## PtFeTi2Sb2 (110) [I-42d], 8.5 Å thick film
r²SCAN results
EA: 4.11 eV

## Sc2S2Te [Immm], (010) surface, 5.1 Å film
HSE results
EA: 3.50 eV

## MgAgCl3 [R-3], (11-20) surface, 9.7 Å film
HISS results
EA: 3.42 eV

## ScSbSe2Te, neutral tellurium vacancy (next to 3 Sb) in a sheet, 30-atom simulation cell
HSEsol results
remark: doubtful
EA: 4.51 eV

## perovskite SnCdO3 (100), 8.4 Å thick film
HSE results
EA: 4.87 eV

## Al2InScN4 (11-20) [P3m1], 8.3 Å thick film
revTPSS results
EA: 3.14 eV

## Pt2SSe2Te [P21], free-standing 2D crystal, number of layers: 3
mTASK results
remark: doubtful
EA: 4.59 eV

## GaSe, Te substituting for Se (site 1 of 3) in a sheet, 1 in 18
PBEsol+D3(BJ) results
EA: 3.73 eV

## perovskite CrYO3 (001), 5.2 Å thick film
r²SCAN results
remark: not the ground state
EA: 3.32 eV

## Au2Rb4O (010) [C2/m], 4.3 Å thick film
r²SCAN results
EA: 0.78 eV

## CdCa2As2 (110) [Cmc21], 12.4 Å thick film
HSEsol results
EA: 2.37 eV

## beta-ZrBaF6 (110), 15.8 Å thick film
r²SCAN results
EA: 1.89 eV

## HgCd4Se5 (100) [I-4m2], 4.3 Å thick film
DFT-LDA results
EA: 3.94 eV

## Cd2Hg3S3Se2 [Imm2], (010) surface, 4.2 Å film
GGA-PBEsol results
EA: 4.17 eV

## Pt2PdSe6 [P-31m], sheet, 1 layer
DFT-LDA results
EA: 4.63 eV

## ZnMg2N2 (110) [I4/mmm], 11.1 Å thick film
rev-vdW-DF2 results
EA: 3.68 eV

## GaInSTe [P-3m1], free-standing 2D crystal, number of layers: 3
r²SCAN+D3(BJ) results
remark: doubtful
EA: 4.94 eV

## GaInNSb (100) [Pmn21], 7.6 Å thick film
HSE results
EA: 3.85 eV

## AlAgS2 (100) [Pna21], 6.6 Å thick film
r²SCAN results
EA: 3.27 eV

## Y3As2Bi (10-10) [P-3m1], 7.2 Å thick film
HSE results
remark: doubtful: this k-mesh is coarse for a metal
EA: 3.55 eV

## GaIn4As2Sb3 (100) [I-4m2], 4.4 Å thick film
r²SCAN results
EA: 4.24 eV

## In2Bi2Sb2Te9 [Cm], free-standing 2D crystal, number of layers: 2
r²SCAN+D3(BJ) results
remark: doubtful
EA: 4.88 eV

## Ga2Te5 (101) [I4/m], 15.4 Å thick film
GGA-PBEsol results
EA: 4.28 eV

## CoCl3 [C2/m], sheet, 1 layer
HISS results
EA: 4.76 eV